| crystal | symmetry | case | theory | remark | result |
|---|---|---|---|---|---|
| monoclinic Ga₃Al₃Sb₂PAs₃ | Cm | - | DFT-LDA | - | ΔHf -0.32 eV per atom |
| YSc5AlN7 | Cm | neutral N vacancy (site 1 of 7), 28-atom cell, from the pure elements | MS1 | doubtful: it includes the strain energy of another functional's geometry | defect formation enthalpy ΔHf 3.90 eV |
| trigonal Nb₂W₃Mo₄(11-20) slab | P-3m1 | slab thickness = 4.5 Å | HSEsol | - | calculated energy gap 0.00 eV |
| tetragonal MgZr₂Ti(110) slab | P4/mmm | slab thickness = 6.4 Å | SOGGA | - | E_vac − EF 3.65 eV |
| triclinic RbSbS₂ | P-1 | neutral Rb vacancy (site 1 of 2), supercell size: 32 atoms, reference: pure elements | HSE06 hybrid DFT | doubtful: it includes the strain energy of another functional's geometry | defect formation enthalpy ΔHf 3.46 eV |
| tetragonal LuPb₂(001) slab | I4/mmm | slab thickness = 11.0 Å | r2SCAN+SOC | - | surface energy σ 0.39 J/m^2 |
| HgI₂ | - | neutral Hg vacancy in a sheet, calculated in a cell of 24 atoms | SG4 | - | calculated widest DOS gap near the Fermi level EF 1.544 eV; calculated energy of the lowest unoccupied state relative to the highest occupied state 1.544 eV |
| stannite Cu₂CdSiTe₄ | - | - | HSE06 hybrid DFT | - | calculated widest DOS gap near the Fermi level EF 1.349 eV; calculated energy of the lowest unoccupied state relative to the highest occupied state 1.349 eV |